crystal	symmetry	system	method	remark	result	measured
layered LiCoO2	R-3m	(11-20) surface, 4.2 Å film	DFT-PBE	-	work function 4.34 eV	LiCoO2 (R-3m): work function 4.36 eV (p-type)
W6Mo (110) surface	C2/m	8.6 Å thick film	DFT (r2SCAN)	-	density of states within about 0.2 eV of the Fermi level 0.713 states/eV per atom	-
AgCu2Sn	Cmcm	-	MACE-MPA-0 (machine-learned potential)	-	formation energy 0.05 eV/atom	-
WAlN2	P3m1	Co on the Al site (CoAl), dopant: Co, 11.1%	DFT-PBE	-	density of states within about 0.4 eV of the Fermi level 0.479 states/eV per atom	-
MnP-type NiSi	Pnma	(001) surface, 11.2 Å film	DFT-PBEsol	-	work function 4.51 eV	NiSi (Pnma): work function 4.84 eV
Mo2P2O	R-3m	(0001) surface, 6.2 Å film	DFT (LDA)	-	surface energy 1.27 J/m2	-
BiSbSe3	R3m	-	DFT (LDA)	doubtful: it includes the strain energy of another functional's geometry	formation energy -0.29 eV/atom	-
Na3Bi	Fm-3m	-	DFT-PBEsol	-	lattice constant a 7.602 Å; density 4.203 g/cm³; mean distance to the nearest neighbour 3.292 Å; shortest distance between two atoms 3.292 Å	Na3Bi (P63/mmc): density 3.7 g/cm³